First-principles data

BN [F-43m], O on N's site next to Si on B's site, charge +1, spin 1/2, about Cs symmetry, nucleus: B with 4 N at 1.55 to 1.57 Å, 2.39 Å from the atom with the most spin, mean of 2 alike; DD-PBE0 on HSE06 geometries (remark: this charge is never the stable one); a_iso(¹¹B) 16.7 MHz; ¹¹B anisotropic hyperfine constant b (A∥ = a + 2b) 1.90 MHz; spin density integrated over the atom's Voronoi cell 0.020 electrons